HSE06 on r2SCAN+rVV10 geometries gives polar orthorhombic (Pca21) Hf0.5Zr0.5O2 with Ge on 6.25% of the cation sites ((001)-oriented film at -3% biaxial strain, single Hf15Zr15Ge2O64 special quasirandom structure) (remark: not checked against measurements) a calculated band-gap energy (counting any defect levels) of 5.38 eV.
B3LYP-D4/C-PCM gives the first intermediate in the aqueous cleavage of the Si-F bond of Si(OH)3-F by water (helped by NH3) (3 further explicit waters, etchant at 1 mol/L, associative path; at this point: adduct) a Si(central)–F(leaving) bond length of 1.719 Å.
DLPNO-CCSD(T)/CBS//B3LYP-D4 plus ωB97M-V/SMD solvation with no outer waters gives the formation of [Ag(S2O3)(H2O)]⁻ from [Ag(H2O)5]⁺ and S2O3²⁻ in aqueous solution with release of 4 H2O (ligand, in any protonation state: thiosulfate) (remark: the same calculation in ωB97M-V/SMD missed its lab check; the method's mean absolute error on like measurements is 9.5 log units; a structure keeps a stray imaginary mode) a lg K for complex formation at 25 °C of 20.4.
HSE06 on r2SCAN geometries gives an In atom (neighbours O at 2.03, 2.08, 2.16, 2.19 and 2.21 Å; nearest metal Zn at 3.13 Å; 2.21 Å from the defect) at an O vacancy (charge +1; the missing O was bonded to 2 In, 1 Ga and 1 Zn; nearest metals Ga at 1.8 Å, In at 2.2 Å, In at 2.6 Å, Zn at 2.7 Å and Ga at 3.7 Å) in In-Ga-Zn oxide (amorphous, 3:1:2 metal atomic ratio) (remark: not checked against measurements; a learned potential made the glass; it may ionize in a larger cell; this method's Ga and In couplings were 30 to 70% too small in two measured radicals; the isotropic part lacks core polarization; this form is never the stable one in HSE06) an isotropic hyperfine interaction with the indium-115 nucleus of 107 MHz, a ¹¹⁵In A-tensor principal value (smallest by absolute value) of 97.0 MHz, an intermediate-magnitude principal value of the ¹¹⁵In hyperfine tensor of 98.0 MHz and a largest-magnitude principal value of the ¹¹⁵In hyperfine tensor of 124 MHz.
HSE06 ΔSCF on r2SCAN+rVV10 geometries predicts that a C atom (in C9H24HfN3; bonded to 3 H and N; one of 3 alike) of the adsorbed product of the step N-H* + Hf(NEtMe)4 → N-Hf(NEtMe)3* + HNEtMe on Si(100)-(2×1), with one NH2 and one H on each dimer, and every NH2 on the same side of the row (coverage 0.85 per nm²) (remark: not checked against measurements; the product may have lower forms) has an E_B(C 1s) − E_B(C 1s of C bonded to 3 H and one N in gaseous TEMAH) of -1.10 eV.
r2SCAN+rVV10 predicts that one Ne atom on free-standing graphene with a divacancy whose 4 rim atoms are replaced by O (at the transition state for permeation) has a distance to the membrane center plane of 0.00 Å, an in-plane radial distance r from the defect center of 0.00 Å, a Bader effective charge of Ne of -0.03 e, a nearest-neighbour Ne(guest)–O(sheet) separation of 2.11 Å, a nearest-neighbour Ne(guest)–C(sheet) separation of 2.60 Å and a pore expansion ⟨Δr_∥⟩ (mean in-plane displacement of the nearest atoms, positive away from the guest) of 0.07 Å.
r2SCAN-D4/SMD//B3LYP-D4 predicts that the aqueous cleavage of the Si-Si bond of SiH3-SiH3 (a cluster model of silicon) by water (helped by H3PO4) (3 further explicit waters, etchant at 1 mol/L, direct path with no adduct) (remark: this method missed its lab check; the change with temperature is unreliable) has a log₁₀(k_TST/s⁻¹) per bond (80 °C, [etchant] = 1 M) of -9.1 and a log₁₀(k_TST/s⁻¹) per bond (160 °C, [etchant] = 1 M) of -6.8.
HSE06 on r2SCAN geometries (VASP) predicts that Ge-site V at the (111) ESF in germanium (Ge) (Fd-3m, no. 227) (defect charge of +1) (remark: not checked against measurements; the cell has little or no gap; the charge may not stay on the guest) has a segregation energy at the site closest to the fault plane (negative = bound) of -0.010 eV and an E_seg at the most stable site near the fault, negative for binding of -0.022 eV.
binary-encounter-Bethe (BEB) theory on Hartree-Fock orbitals with an ωB97M-V threshold predicts that gaseous GaH2(NEtMe) (name: (ethylmethylamido)dihydridogallium) (remark: not checked against measurements) has a total electron impact ionisation cross-section at 70 eV of 14.1 Å², a total electron impact ionisation cross-section at 100 eV of 13.8 Å², a total electron impact ionisation cross-section at 200 eV of 11.1 Å², a total electron impact ionisation cross-section at 500 eV of 6.67 Å² and a total electron impact ionisation cross-section at 1000 eV of 4.13 Å².
RPBE + harmonic transition-state theory on rescaled r2SCAN geometries and vibrations gives one hydrogen atom introduced into the amorphous Cu50Zr50 structure (averaged over the simulated samples, no tunneling contribution) (remark: the same calculation in r2SCAN missed its lab check on diffusion barriers; for H in metallic glasses such barriers are mostly above the measured ones; a learned potential made the glass; may be off by several orders of magnitude) a log10 diffusivity (m²/s, 25 °C) of -15.3, a log10 diffusivity (m²/s, 100 °C) of -13.5 and a log10 diffusivity (m²/s, 400 °C) of -10.3.
HSE06 ΔSCF gives a Si atom (bonded to 4 O at 1.59 to 1.64 Å; 0.3 Å into the amorphous InGaZnO4 from the interface) in a stack of a-SiO2/a-InGaZnO4 stack (remark: atoms' shifts narrowly missed their lab check; one small model of the interface; the frozen core made Si's shifts 12% too large in test molecules; includes this model's interface dipole) a Si 2p core-electron binding energy shift (ΔCEBE), with the a-SiO2 interior average set to zero of -1.67 eV.
r2SCAN+rVV10//rev-vdW-DF2 predicts that Ni(111) with adsorbed SiH2Cl (remark: the same calculation in rev-vdW-DF2 missed its lab check) has a formation energy E_f with respect to gaseous SiH4, HCl and H2 of -2.76 eV.